Computed values

MgMn2SeF4 (P-4m2, no. 115)
functional: a test of r2SCAN+U's magnetic order (no splitting calculated)
mean altermagnetic splitting in HSE06: 0.000 eV

LaFeH7 (R3m, no. 160), start: HSE06
functional: GW (G0W0 from HSE06)
calculated band gap: 3.3 eV

Na2Cu2Si4O11 (P-1, no. 2)
functional: r2SCAN
calculated least direct gap: 2.13 eV

CsSrBi (Pnma, no. 62)
functional: HSE06
calculated band gap: 1.5 eV

NaRhSb (P4/nmm, no. 129)
functional: r2SCAN
magnetic moment: 0.0 μB per atom

RaLu2O4 (Cmcm, no. 63)
functional: r2SCAN
formation energy: -3.4 eV per atom

NiSiP2 (P-4m2, no. 115)
functional: r2SCAN
bulk modulus: 118 GPa

FeCo2Si2 (C2/m, no. 12)
functional: r2SCAN
volume: 11 Å³ per atom

Mn2GeN3 (Cmc21, no. 36)
functional: r2SCAN
largest atomic moment: 3.47 μB
magnetisation: 0.00 T
size of the spin polarisation at Fermi level: 0.0 %
lead of parallel spins over the best other order: -173.8 meV per magnetic atom

BaGdCuTe3 (Cmcm)
functional: r2SCAN+rVV10
volume: 31 Å³ per atom

CsCoO2 (Cmce, no. 64)
functional: r2SCAN
largest altermagnetic splitting: 0.01 eV
mean altermagnetic splitting: 0.002 eV
lead of the best altermagnetic order over the best other: 0.0 meV per magnetic atom

Cs2LiScSb2 (P-4m2, no. 115)
functional: r2SCAN
magnetic moment: 0.0 μB per atom

CaMgU2O8 (C2/m)
functional: r2SCAN
formation energy: -3.3 eV per atom

BaRh2Si2 (I4/mmm, no. 139)
functional: r2SCAN
bulk modulus: 77 GPa

LiGaSiO4 (C2221, no. 20)
functional: r2SCAN
density: 3.37 g/cm³
energy above competing phases: 30 meV/atom
cohesive energy: 5.49 eV/atom

Nd2(OH)6·3H2O (Pmn21, no. 31)
functional: r2SCAN+rVV10
density: 3.59 g/cm³
energy above competing phases: 52 meV/atom